First-principles data

Compound	Symmetry	Functional	Result
Zn2SiO5	Imm2	r2SCAN	effective hole mass parallel to b 7.2 mₑ; a-axis hole mass m_h,a 8.2 mₑ; m_h* (∥ c) 35 mₑ
Fr2Cd2Te2S	C2/m, no. 12	r2SCAN+rVV10	effective hole mass parallel to b 0.40 mₑ; hole effective mass at 15 degrees from the direction perpendicular to the ab plane 1.9 mₑ; hole effective mass at 15° from the a axis 3.4 mₑ